First-principles data

amorphous indium gallium zinc oxide with an atomic ratio of In:Ga:Zn = 4:2:3, Zn atom (bonded to 5 O; 2.75 Å from the defect) at interstitial H (charge -1; as a hydroxyl; nearest metals Ga at 2.4 Å, Zn at 2.6 Å, Zn at 2.8 Å, In at 2.9 Å and Ga at 3.0 Å) by DFT (r2SCAN) (remark: not checked against measurements; a learned potential made the glass; metals trap two of the electrons, and in HSE06 such forms are almost never as stable as charge +1; without the cell's charged background, about 0.2 eV higher per unit of positive charge; with the core hole its sign may differ) -> initial-state contribution to the Zn 1s binding energy shift from the average over Zn atoms in the defect-free film 0.10 eV, initial-state Zn 1s core-level shift (CLS) from the same atom's binding energy in the pristine structure 0.32 eV